First-principles data

DFT (LDA) predicts that SrHfNiAs<sub>2</sub> in I-4m2, No. 119 (remark: doubtful: it includes the strain energy of another functional's geometry) has an E<sub>form</sub> of -0.88 eV/atom.